DFT results

r2SCAN (our DFT code, unrelaxed, k points: 3) gives substitutional P on Si site 24, coordinated by 7 Ti and 2 Si, on the film side of the interface between Si and amorphous Ti0.50Si0.50 (wide sample 6) a segregation energy ΔE_seg vs. bulk of -1.02 eV and an electron Schottky barrier shift Δφ_Bn of -0.003 eV. HSE06 with spin–orbit coupling gives an amorphous Ti0.50Si0.50 contact on Si (sample 7) with Sb in place of the Si atom at site 1 in the film (adjacent to 3 Ti and 2 Si) a segregation energy ΔE_seg vs. bulk of -1.44 eV and an electron Schottky barrier shift Δφ_Bn of -0.074 eV. r2SCAN (our DFT code, on VASP's structure, k points: 4) predicts that As for Si in plane 2 (site 3, with 1 Ti, 2 Ge and 2 Si as neighbours) at a contact of amorphous Ti0.62(Si,Ge)0.38 on Si0.5Ge0.5, sample 2 has a segregation energy ΔE_seg vs. bulk of -0.84 eV and an electron Schottky barrier shift Δφ_Bn of -0.100 eV. HSE06 with spin–orbit coupling predicts that a substitutional antimony impurity at the Si0.5Ge0.5/amorphous Ti0.33(Si,Ge)0.67 junction (sample 4, atomic plane 2, germanium site 4, adjacent to 1 titanium, 3 germanium and 1 silicon atoms) has a segregation energy ΔE_seg vs. bulk of -0.4 eV and an electron Schottky barrier shift Δφ_Bn of -0.236 eV. HSE06 with spin–orbit coupling gives an amorphous Ti0.33Si0.67 contact on Si (sample 1) with B in place of the Si atom at site 12 in the film (adjacent to 4 Ti and 4 Si) a segregation energy ΔE_seg vs. bulk of -0.91 eV and an electron Schottky barrier shift Δφ_Bn of 0.051 eV. r2SCAN (our DFT code, unrelaxed) predicts that substitutional S on Ge site 3 (4 Ti and 3 Si neighbors) in the amorphous Ti0.50(Si,Ge)0.50 contact film on Si0.5Ge0.5 (wide sample 3) has a segregation energy ΔE_seg vs. bulk of -1.49 eV and an electron Schottky barrier shift Δφ_Bn of -0.02 eV. r2SCAN (VASP, unrelaxed, k points: 2) gives Ga substituting for Si in atomic plane 4 of the interface between amorphous Ti0.50(Si,Ge)0.50 and Si0.5Ge0.5 (site 1, coordinated by 2 Ge and 2 Si, sample 14) a segregation energy ΔE_seg vs. bulk of -0.24 eV and an electron Schottky barrier shift Δφ_Bn of 0.695 eV. r2SCAN (our DFT code, unrelaxed) predicts that the Sn_Si defect coordinated to 3 Ti and 3 Si at site 1 in plane 1 of Si/a-Ti0.50Si0.50 junction sample 11 has a segregation energy ΔE_seg vs. bulk of -0.46 eV and an electron Schottky barrier shift Δφ_Bn of -0.006 eV. HSE06 with spin–orbit coupling gives sample 2 of the contact of amorphous Ti0.33Si0.67 on silicon with Si replaced by Al at plane 3, site 4 (4 Si neighbours) a segregation energy ΔE_seg vs. bulk of -0.9 eV and an electron Schottky barrier shift Δφ_Bn of 0.550 eV.